Simulation summary

| Compound | System | Method | Remark | Result |
|---|---|---|---|---|
| hexagonal BN | substitutional Si impurity at the B site complexed with a substitutional C impurity at the N site (SiB–CN), at the measured lattice, charge +1, spin 1/2, about Cs symmetry, nucleus: Si with 3 N at 1.67 to 1.94 Å and 1 C at 1.74 Å, part of the defect, 1.74 Å from the atom with the most spin | r²SCAN on HSE06 geometries | the isotropic part lacks core polarization | isotropic ²⁹Si hyperfine coupling a 37.0 MHz; axial ²⁹Si hyperfine coupling b (A∥ = a + 2b) -4.16 MHz |
| α-quartz SiO2(0001) with 9.7 geminal silanol groups per nm², after substitution of Cl for OH at 6.3 per nm² | recoil ejection of SiCl2 from the surface, recoil group: whole SiCl2, direction: outward normal, Si-O bonds to surface: 2, depth of group's Si below highest atom: 3.86 Å, cell: 1.44 nm², temperature: 0 K | r²SCAN molecular dynamics | not checked against measurements; it's so stretched that it may come apart | outward kinetic energy left to the SiO(ClH) once it has escaped (estimated after a recoil of 27.9 eV) 0.21 eV; outward kinetic energy left to the SiO(ClH) once it has escaped (estimated after a recoil of 29.27 eV) 0.33 eV |